## aqueous cleavage of the Ge-O bond of GeH2(GeH3)-OH (a cluster model of germanium) by acid hydrolysis with H3O⁺, associative attack at 1 molar etchant, with 3 more water molecules included explicitly
B3LYP-D4/C-PCM results
remark: this method missed its lab check; rough, as its top isn't a saddle
free-energy increase ΔG at 25 °C between the two states identified by ωB97M-V as setting the barrier: 26.6 kJ mol⁻¹

## the aqueous cleavage of the Ge-O bond of GeH3-OH by water, 3 further explicit waters, in pure water, associative path
B3LYP-D4/C-PCM results
remark: this method missed its lab check
free-energy increase ΔG at 25 °C between the two states identified by ωB97M-V as setting the barrier: 90.0 kJ mol⁻¹